Simulation summary

formula	case	theory	Hirshfeld spin population on the acetato ligand
gaseous HfCl3(OAc)⁻	doublet, anion of: (acetato)trichlorohafnium	ωB97X-D3(BJ)	0.06